Formula & Case & Functional & Remark & E$_f$ (q = -1) [eV] \\
\hline
nitrogen incorporated in place of oxygen in the amorphous InGaZnO$_4$ network & at an O site originally bonded to Ga at 1.88 Å, Zn at 2.06 Å, Ga at 2.15 Å, In at 2.18 Å, Fermi level at the conduction band minimum, against ½N2 and ½O2 & DD-PBE0 & a learned potential made the glass; not checked against measurements, and a related check on crystals missed; one site in one model; may include the glass's own relaxation & 3.19 \\